- zincblende Si₀.₅Ge₀.₅ [F4̄3m, #216], carbon in an interstitial position (Cᵢ), an ordered alloy, charge -1, spin 1/2, about Cs symmetry, nucleus: Ge with 1 C at 1.88 Å and 2 Si at 2.32 Å, with the most spin: r2SCAN on HSE06 geometries (remark: the isotropic part lacks core polarization) a_iso(⁷³Ge) -48.5 MHz, anisotropic ⁷³Ge hyperfine coupling constant b (A∥ = a + 2b) -21.6 MHz